reaction Ti(N(CH3)2)2Cl2* + H* → Ti(N(CH3)2)Cl2* + HN(CH3)2* on Al-terminated Al3Ti(110) | rev-vdW-DF2 | Ti-N distance in the transition state (breaking bond) 3.68 Å | N-H distance in the transition state (forming bond) 1.52 Å | magnitude of the transition state's imaginary frequency (rigid slab) 1237 cm-1 | net Bader charge on the adsorbate in the transition state -1.80 e | zero-point correction to the forward barrier -0.11 eV
reaction Ti(N(CH3)2)2(NH)* + H* → Ti(N(CH3)2)(NH)* + HN(CH3)2* on N/Ti-terminated TiN(100) | rev-vdW-DF2 (remark: the saddle is only one stage's, and another may be higher; DFT didn't follow the whole path) | Ti-N distance in the transition state (breaking bond) 4.09 Å | N-H distance in the transition state (forming bond) 1.03 Å | magnitude of the transition state's imaginary frequency (rigid slab) 110 cm-1 | net Bader charge on the adsorbate in the transition state -0.21 e | zero-point correction to the forward barrier 0.14 eV